alpha-iron disilicide was studied in DFT (r2SCAN), where its elastic shear modulus equals 140 GPa and its elastic modulus equals 340 GPa. When FeSi2 (Cmce) is measured, the Young's modulus is 205 GPa.
Mn3P (space group I4/mmm, No. 139) was studied in DFT (r2SCAN), where its magnetization M equals 0.34 μB/atom.
The (0001) facet of indium(I) sulfide (In2S) (space group P6_3/mmc, No. 194) was studied in r2SCAN+rVV10, where its work function equals 4.11 eV.
Within DFT (r2SCAN), CoMn3Th2 (space group P6_3/mmc, No. 194) is found to have a ΔE_f of -0.04 eV per atom.
Within r2SCAN+rVV10, Al2CuSiTe6 (space group C2, No. 5) is found to have a ρ_calc of 4.97 g cm⁻³, an E_hull (compound itself excluded from the hull) of 20 meV atom⁻¹ and an atomization energy per atom of 3.45 eV per atom.
Within DFT (r2SCAN), HfScLaO5 (space group Pnma, No. 62) is found to have a ρ_calc of 7.22 g cm⁻³, an E_hull (compound itself excluded from the hull) of 91 meV atom⁻¹ and an atomization energy per atom of 7.33 eV per atom.
Within DFT (r2SCAN), Ni2Pt3 (space group Immm) is found to have a magnetization M of 0.59 μB/atom.
antiperovskite InNi3N (double counting: fixed, bands: r2scan, kelvin: 600) was studied in r2SCAN+DMFT at 600 K with a fixed double counting, where its magnetic-ion character at the poorer band edge in DMFT, set to 0 if gapless or if a wide band determines the gap equals 0.00 %.
Al3BiTe3 (space group C222_1, No. 20) was studied in r2SCAN+rVV10, where its magnetization M equals 0.00 μB/atom.
Zr2MnSe4 (space group C2/m, No. 12) was studied in DFT (r2SCAN), where its maximum local magnetic moment equals 4.16 μB, its magnetic polarization J equals 0.00 T, its absolute value of the spin polarization at E_F equals 0.00 % and its energy change from FM to the most stable non-FM ordering equals -11 meV per magnetic atom.
Within r2SCAN+rVV10, SnGd2O5 (space group Cm, No. 8) is found to have a volume per atom of 13.4 Å3/atom.
Within DFT (r2SCAN), Ba2LuO5 (space group Pmn2_1, No. 31) is found to have a volume per atom of 17.0 Å3/atom.